Calculations on SrFeO2 in P4/mmm (spins alternating (110) planes) with WC yield a magnetic moment of 0.00 μB per atom. Calculations on MoP4TaW2 in Cm (+0.8% biaxial strain in the (001) plane) with GGA-PBEsol yield a longest distance from W to its first shell of neighbours of 2.493 Å and a strain normal to the (001) plane of -0.567 %.